Q: What does optB88-vdW give for Nb2MoZn (P4/mmm, no. 123) (-2.25% axial strain in the [110] direction) (remark: doubtful)?
A: The mean carrier speed at the Fermi energy is 4.129 10⁵ m/s.

Task: estimate the HSE12 result for Rh3Zn (P4/mmm, no. 123) (remark: doubtful).
Answer: mean carrier speed at the Fermi energy 5.918 10⁵ m/s

Q: What does r²SCAN+SOC give for VTaNbIr (F-43m, no. 216) (lattice fixed to that of TiTaNbIr) (remark: doubtful)?
A: The mean carrier speed at the Fermi energy is 2.018 10⁵ m/s.

Task: estimate the HSE06 result for Mg3Ca (Pm-3m, no. 221) (lattice fixed to that of Mg3Y) (remark: doubtful).
Answer: mean carrier speed at the Fermi energy 9.192 10⁵ m/s

Task: estimate the HSE06 result for HfCd (P4/nmm, no. 129) (remark: doubtful).
Answer: mean carrier speed at the Fermi energy 6.057 10⁵ m/s

Task: estimate the r2SCAN result for InGa2Zn (P4/mmm, no. 123) (lattice fixed to that of InGa2Sn) (remark: doubtful).
Answer: mean carrier speed at the Fermi energy 10.91 10⁵ m/s

Q: What does HSEsol give for SnAs3 (Pmm2, no. 25) (remark: doubtful)?
A: The mean carrier speed at the Fermi energy is 9.188 10⁵ m/s.

Q: What does rMS-RPBEl give for BaRh2Cd (R-3m, no. 166) (remark: doubtful)?
A: The mean carrier speed at the Fermi energy is 2.381 10⁵ m/s.

Q: What does MS2 give for Cu2GaSi (P4/mmm, no. 123) (remark: doubtful)?
A: The mean carrier speed at the Fermi energy is 8.895 10⁵ m/s.

Task: estimate the r²SCAN+SOC result for BaRhZn2 (R-3m, no. 166) (remark: doubtful).
Answer: mean carrier speed at the Fermi energy 4.027 10⁵ m/s

Task: estimate the LDA result for InAu2Sb (Pmmm, no. 47).
Answer: mean carrier speed at the Fermi energy 10.56 10⁵ m/s

Task: estimate the PBEsol result for CuAg2Al (I4/mmm) (remark: doubtful).
Answer: mean carrier speed at the Fermi energy 12.02 10⁵ m/s

Task: estimate the r²SCAN+D3(BJ)-ATM result for MgScSn2 (P4/mmm, no. 123) (remark: doubtful).
Answer: mean carrier speed at the Fermi energy 6.335 10⁵ m/s

Task: estimate the HISS result for Y2NiGa (P4/mmm, no. 123) (remark: doubtful).
Answer: mean carrier speed at the Fermi energy 5.835 10⁵ m/s

Q: What does HSE06 give for MoNi (P21/m) (remark: doubtful)?
A: The mean carrier speed at the Fermi energy is 4.250 10⁵ m/s.

Q: What does r²SCAN+SOC give for CaZnLaAg (P4mm, no. 99) (remark: doubtful)?
A: The mean carrier speed at the Fermi energy is 3.333 10⁵ m/s.

Q: What does HSE06 give for TiSi (P4/mmm, no. 123) (lattice fixed to that of TiAl) (remark: doubtful)?
A: The mean carrier speed at the Fermi energy is 4.792 10⁵ m/s.

Task: estimate the WC result for TiIrCoAl (F-43m) (at 16 GPa).
Answer: mean carrier speed at the Fermi energy 3.247 10⁵ m/s and largest local spin magnetic moment μ_spin 0.850 Bohr magnetons

Task: estimate the PBEsol result for delafossite PtCoO2 (-1.2% (0001) biaxial strain).
Answer: mean carrier speed at the Fermi energy 5.752 10⁵ m/s, elastic strain energy 4.408 meV atom⁻¹ and mean in-plane stress σ∥ (positive = tensile) -5.837 GPa

Q: What does optB88-vdW give for ordered BaGa0.5Al0.5 (R3m, no. 160) (remark: doubtful)?
A: The mean carrier speed at the Fermi energy is 2.518 10⁵ m/s.

Task: estimate the HSE06 result for kotulskite (PdTe) (+2.4% axial strain in the [1-100] direction) (remark: doubtful).
Answer: mean carrier speed at the Fermi energy 6.791 10⁵ m/s

Task: estimate the HSEsol+SOC result for Sc2PtAg (P4/mmm, no. 123).
Answer: mean carrier speed at the Fermi energy 7.016 10⁵ m/s

Task: estimate the PBEsol result for MgNbCo2 (P4/mmm, no. 123) (lattice fixed to that of MgNbPt2) (remark: doubtful).
Answer: mean carrier speed at the Fermi energy 3.011 10⁵ m/s

Task: estimate the HSEsol result for HfNbC2 (R-3m, no. 166) (+2% (11-20) biaxial strain).
Answer: mean carrier speed at the Fermi energy 7.274 10⁵ m/s